Calculations on N1 Nb3 Pt2 (P4_132) with r2SCAN yield an electrons per atom (filled shells, Nb 4d) of 4.0, a band centre from the Fermi level (filled shells, Nb 4d) of -2.78 eV, an electrons per atom (filled shells, Pt 5d) of 8.8, a band centre from the Fermi level (filled shells, Pt 5d) of -3.90 eV, an electrons per atom (filled shells, N 2p) of 4.0 and a band centre from the Fermi level (filled shells, N 2p) of -5.40 eV.